Calculated properties

According to PBEsol+DMFT, RuPtAl2 [Pmmm, No. 47] has a calculated band-gap energy of 0.00 eV. At the RPA@r²SCAN level, Sc2GaAl [Fm-3m, No. 225] shows a ΔHf of -0.51 eV/atom. At the WC level, ScPdAg [Cmcm, No. 63] (on the lattice of ScPdZn) shows a calculated band-gap energy of 0.00 eV. According to SevenNet-l3i5 (machine-learned potential), CaMn2P2 [P-3m1, No. 164] (-0.75% uniaxial strain along [0001]) has a lowest Γ-point phonon frequency excluding acoustic modes (imaginary reported as negative) of 133.7 cm^-1. According to DFT (PBEsol), Ge5Pb3C6 [Cm] has a lowest Γ-point phonon frequency excluding acoustic modes (imaginary reported as negative) of 12.34 cm^-1. At the r2SCAN meta-GGA level, TiAlSi [P-62m] (on the lattice of ScAlSi) shows a density of states within about 0.2 eV of the Fermi energy of 0.791 states/eV per atom. At the PET-MAD-S 1.6 (machine-learned potential) level, Sc2ZrZn [P4/mmm] shows a volume of 21.4 Å^3/atom. At the RPA@r²SCAN level, ScAl2BN4 [Pm, No. 6] shows a ΔHf of -1.21 eV/atom. At the PBEsol+U level, HgN2 [C2/m, No. 12] shows a volume of 25.0 Å^3/atom. According to MS-PBEl, CaPb2MoO6 [C2/m, No. 12] (remark: doubtful) has a directionally averaged hole effective mass (harmonic mean) of 0.792 m_0. According to HSE06 hybrid DFT, Mg5ZnO6 [P-6m2, No. 187] (at 8 GPa) has a calculated direct band gap of 4.911 eV. At the DFT (PBEsol) level, Cu3VSSe3 [R3m] shows a second-order elastic constant C13 of 29.46 GPa, a second-order elastic constant C33 of 68.65 GPa, a second-order elastic constant C44 of 28.73 GPa, a ν_VRH of 0.259, a polycrystalline longitudinal elastic wave velocity vl of 3.844 km s⁻¹ and a polycrystalline shear wave velocity of 2.193 km s⁻¹. At the SCAN+rVV10 level, SnSTe [C2/m] (+0.8% biaxial strain in the (100) plane) shows a density of states within about 0.2 eV of the Fermi energy of 0.170 states/eV per atom. According to HISS, Cu10SnGe [C2/m] (at 1.5 GPa) has a density of states within about 0.4 eV of the Fermi energy of 0.203 states/eV per atom. According to r2SCAN meta-GGA, NaLi2AuI4 [I-42m, No. 121] (remark: doubtful) has a directionally averaged hole effective mass (harmonic mean) of 1.212 m_0. At the DFT-LDA level, MgCd2HgS4 [Pm, No. 6] (+2.4% uniaxial strain along [001], other dimensions held) shows an E(ε) − E(0) of 3.557 meV per atom and a uniaxial tensile stress (negative in compression) of 1.978 GPa. At the HSE06 hybrid DFT level, LuO (lutetium monoxide) [P63/mmc, No. 194] shows a calculated band-gap energy of 0.00 eV. At the r2SCAN meta-GGA level, BaCuAlSi2 [I-4m2, No. 119] shows a lowest Γ-point phonon frequency excluding acoustic modes (imaginary reported as negative) of 36.12 cm^-1. At the rVV10 level, MoMn2Al [Fm-3m, No. 225] shows a density of states within about 0.2 eV of the Fermi energy of 0.801 states/eV per atom, an average band velocity magnitude at EF of 2.347 10⁵ m/s, a spin polarisation of the electronic states near the Fermi level of -78.40 % and a maximum spin magnetic moment on a single atom of 0.660 μ_B. At the PET-OMat-S+D3(BJ) (machine-learned potential) level, MgHg2Cl6 [C2/m] shows a lowest Γ-point phonon frequency excluding acoustic modes (imaginary reported as negative) of 22.49 cm^-1. At the MACE-MPA-0 (machine-learned potential) level, Na2TlPO4 [I-42m] (remark: doubtful: the cell is unstable against strain in DFT) shows a polycrystalline shear modulus in the Voigt-Reuss-Hill approximation of 12.45 GPa, a Young's modulus E in the Hill approximation of 34.38 GPa, a second-order elastic constant C11 of 90.62 GPa, a second-order elastic constant C12 of 26.98 GPa, a second-order elastic constant C13 of 41.44 GPa and a second-order elastic constant C33 of 48.10 GPa. At the rMS-RPBEl level, YCr2Ga2C [P4/mmm, No. 123] shows a density of states within about 0.2 eV of the Fermi energy of 0.338 states/eV per atom, a spin polarisation of the electronic states near the Fermi level of -10.96 % and a maximum spin magnetic moment on a single atom of 1.771 μ_B. According to TASK, NiC2N2SeS [Cm, No. 8] (+3% uniaxial strain along [010]) has a total magnetic moment per atom of 0.29 μB per atom. According to r2SCAN meta-GGA, CaSe2 [I4/mcm, No. 140] has a volume of 24.7 Å^3/atom. According to r²SCAN+rVV10, CsK2InCl4 [P2/m, No. 10] (remark: doubtful) has a directionally averaged hole effective mass (harmonic mean) of 2.557 m_0. According to PET-OMat-S (machine-learned potential), Pd5AgSe [P4/mmm, No. 123] has a bulk modulus B of 130 GPa. According to DFT (PBEsol), Na2InGaS4 [I-42m, No. 121] has a calculated direct band gap of 1.627 eV. According to DFT (PBEsol), grumiplucite (HgBi2S4) [C2/m, No. 12] has a lowest Γ-point phonon frequency excluding acoustic modes (imaginary reported as negative) of 18.10 cm^-1. At the r2SCAN meta-GGA level, Mn2YBiO6 [R3] (on the lattice of Mg2YBiO6) shows a lowest Γ-point phonon frequency excluding acoustic modes (imaginary reported as negative) of 107.5 cm^-1. At the DFT (PBEsol) level, InB3N4 [Cm, No. 8] (remark: doubtful) shows a static dielectric constant of 12.8. According to PET-MAD-S 1.6 (machine-learned potential), CaZn4Se4Te [Imm2] has a lowest Γ-point phonon frequency excluding acoustic modes (imaginary reported as negative) of 26.45 cm^-1. According to DFT (PBEsol), Ca7Be [P-6m2] has a ΔHf of 0.25 eV/atom.